DFT results

[DFT-PBEsol] TbCuGe in P63mc, (11-20) surface, 4.2 Å film: work function = 3.80 eV
[BLYP] rhombohedral Cu4Al3(11-20) in No. 160, 6.8 Å thick film: work function = 3.78 eV